Calculated properties

GaN (P6_3/mmc) by PW91 → bulk modulus 217 GPa [experiment: GaN (hexagonal, P63mc): bulk modulus = 193 GPa (Voigt average of measured single-crystal stiffnesses)]
Al2CS (R3m), biaxially strained by -3% in the (0001) plane, cell otherwise fixed by HSE06@PBE → calculated smallest direct gap 2.625 eV
Ga3CaSr2Si3H3 (R3) by GGA-PBE → volume 19 Å³ per atom
SrHfS3 (P4mm) by r²SCAN → volume 25 Å³ per atom
TiHfPb2O6 (Amm2) by GGA-PBE → volume 14 Å³ per atom
VTiHf2N4 (P4mm), at 2 GPa by r²SCAN → lattice constant a 3.090 Å, lattice constant c 8.752 Å, density 10.17 g/cm³, mean distance to the nearest neighbour 2.074 Å, shortest distance from Hf to its first shell of neighbours 2.074 Å, longest distance from Hf to its first shell of neighbours 2.362 Å
HgCd2SeTe2 (P3m1), biaxially strained by -0.75% in the (0001) plane by GGA-PBEsol → volume 32 Å³ per atom
Fe4MnNb (P-6m2), biaxially strained by +1% in the (0001) plane by GGA-PBE → net magnetic moment 1.7 μB per atom
NiCoSi4 (R-3m), uniaxially strained by +0.75% along [11-20] by GGA-PBE → density of states at the Fermi level 0.200 states/eV per atom, energy relative to the unstrained cell 0.489 meV/atom, uniaxial stress, positive in tension 1.566 GPa
wurtzite ZnO by GW (G0W0@PBE) → calculated band gap 1.9 eV [experiment: band gap = 3.2 eV (bulk)]
In2Te3 (I4_1/amd) by PET-OMat-S (machine-learned potential) (remark: doubtful: it includes the strain energy of another functional's geometry) → energy relative to the R-3m structure 85.88 meV/atom
Pd2BaPSb (P4mm), biaxially strained by -2% in the (001) plane by GGA-PBE → strain normal to the (001) plane 2.453 %
AlGaSb2 (R3m), uniaxial strain ∥ [0001]: -2.25%, transverse dimensions constant by GGA-PBEsol → energy relative to the unstrained cell 4.988 meV/atom, uniaxial stress, positive in tension -2.422 GPa
TiHfN2 (P-6m2), uniaxially strained by +2% along [1-100] by r2SCAN+rVV10 → density of states within about 0.2 eV of the Fermi level 0.255 states/eV per atom
B2 AlPt (Pm-3m) by DFT-LDA → volume 14 Å³ per atom
IrW3Ti4Si8 (Pm), uniaxially strained by +3% along [010] by PET-MAD-S 1.6 (machine-learned potential) (remark: doubtful: it relaxed to a cell whose proportions differ from the given one's by over 8%) → volume 14 Å³ per atom
GaAlIn6S8 (Amm2) by GGA-PBE → calculated smallest direct gap 1.141 eV
Ba2HfZrO6 (P4/mmm), +0.75% uniaxial strain along [001] by GGA-PBEsol → volume 15 Å³ per atom
antipolar orthorhombic HfO2 by GGA-PBEsol → formation energy -3.7 eV per atom [experiment: HfO2 (phase not stated): formation enthalpy = -273.6 kcal/mol (298.15 K, combustion calorimetry)]
Ag3GdB (Pm-3m), at the lattice parameters of GdRh3B by GGA-PBEsol → mean distance to the nearest neighbour 2.254 Å, mean distance from the Ag site to its 2 nearest neighbours 2.082 Å
Cd5S2SeTe2 (R3m), -2.25% uniaxial strain along [0001], other dimensions held by r²SCAN (remark: without LO-TO splitting) → highest zone-center phonon frequency 290 cm⁻¹
InAl3N4 (I4/mmm) by GGA-PBEsol → density 5.484 g/cm³, mean distance to the nearest neighbour 2.046 Å, lattice constant a 4.265 Å, lattice constant c 8.383 Å, mean distance from the Al site to its 6 nearest neighbours 2.106 Å
GeGa2Sb2S7 (P3m1) by rVV10 → mean electron effective mass 0.35 electron masses
PdNi2 (Immm), +0.75% uniaxial strain along [001] by MEAM (force field) → volume 12 Å³ per atom
Bi3SbTe6, sheet, -3% biaxial strain in its plane by r²SCAN → ionization potential 5.0 eV
TmVSi2O7 (Cmme) by PBE+U → lattice constant a 7.730 Å, lattice constant b 13.31 Å, lattice constant c 4.600 Å
ZrHfO4 (P-4m2), at 3 GPa by DFT-LDA → mean electron effective mass 0.75 electron masses
Pb3GeSn2 (P3m1) by PET-OMat-S (machine-learned potential) → elastic constant C44 9.84 GPa, Poisson's ratio (Hill average) 0.338, longitudinal speed of sound in a polycrystal 2.563 km/s, transverse speed of sound in a polycrystal 1.267 km/s, elastic Debye temperature 126.2 K
Al5Ta (P6_322) by PET-MAD-S 1.6 (machine-learned potential) → bulk modulus 107 GPa
Cd2Ba3As4 (C2/m), biaxially strained by -1% in the (100) plane by GGA-PBE → energy relative to the unstrained cell 1.747 meV/atom, mean in-plane stress, positive in tension -0.893 GPa
Mg2Sb (I4/mmm) by PET-OMAD-S (machine-learned potential) → bulk modulus 46 GPa
SiSn (P63mc), started as P63mc (form 1) by GGA-PBEsol → formation energy 0.1 eV per atom